WC-type NbN [P6̄m2], partner: Zn(0001), face: (0 0 1)
functional: r2SCAN+rVV10
r2SCAN+rVV10 work of adhesion Wad with Zn(0001): 3.51 J/m²
r2SCAN+rVV10 wetting ratio with Zn(0001): 2.95